Simulation summary

* tetragonal iron silicide Fe5Si (space group P4/mmm, No. 123), Pb_Si, substitution level 1/4: LDA (remark: doubtful: it includes the strain energy of another functional's geometry) ΔE_sub 4.44 eV
* monoclinic Ga2 In2 N1 Sb3 (space group C2, No. 5), S_N, substitution level 1/4: GGA-PBEsol ΔE_sub -1.00 eV
* monoclinic NbRh intermetallic (space group P2/m, No. 10), Pt_Rh (site 2 of 2), substitution level 1/12: GGA-PBEsol ΔE_sub -0.59 eV
* CdHg2Zn3S6 (space group P3m1), boron incorporated on the zinc sublattice (site 2 of 3), 1 in every 9 substituted: PET-OMat-S (machine-learned potential) ΔE_sub 2.83 eV
* FeAsO4 (space group C2), Sn substituting for Fe, 1 in 4: GGA-PBEsol (remark: doubtful) ΔE_sub -0.07 eV
* bromargyrite (AgBr), I_Br, substitution level 1/16: GGA-PBEsol ΔE_sub 0.16 eV
* rhombohedral Ge2 Hf1 N8 Si3 (space group R-3m, No. 166), Al_Si, substitution level 1/6: HSE06 (remark: doubtful: it includes the strain energy of another functional's geometry) ΔE_sub 1.21 eV
* monoclinic zirconium tantalum niobium nitride Zr2TaNb3N6 (space group Pm, No. 6), P_N (next to 3 Nb and 3 Zr), substitution level 1/12: SG4 (remark: doubtful: it includes the strain energy of another functional's geometry) ΔE_sub 3.42 eV
* monoclinic barium gallium oxide BaGa4O7 (space group C2/c, No. 15), S_O (site 3 of 4), substitution level 1/14: GGA-PBEsol ΔE_sub 2.18 eV
* hexagonal zirconium ruthenium aluminum carbide Zr4RuAlC2 (space group P-6m2, No. 187), Ge_C, substitution level 1/8: HSE06 ΔE_sub 3.05 eV
* monoclinic Cd1 Cu2 S2 Se2 Sn1 (space group C2, No. 5), Ga_Sn, substitution level 1/4: r2SCAN+rVV10 ΔE_sub -0.66 eV
* rhombohedral C2 Si1 Sn1 (space group R3m, No. 160), Al_Sn, substitution level 1/7: GGA-PBEsol ΔE_sub -1.61 eV
* SbSeCl (space group P63mc), Te substituting for Se, 1 in 18: HSE06+D3(BJ) ΔE_sub 0.23 eV
* monoclinic MgZrAu6 intermetallic (space group C2/m, No. 12), Ta_Zr, substitution level 1/4: r2SCAN+SOC (remark: doubtful: it includes the strain energy of another functional's geometry) ΔE_sub 2.01 eV
* Mg4Pt2InAl (space group P-6m2), Sn substituting for In, 1 in 4: LDA (remark: doubtful: it includes the strain energy of another functional's geometry) ΔE_sub -0.27 eV
* orthorhombic Y3Co3In intermetallic (space group Cmcm, No. 63), Ga_In, substitution level 1/6: PET-OMat-S (machine-learned potential) ΔE_sub -0.42 eV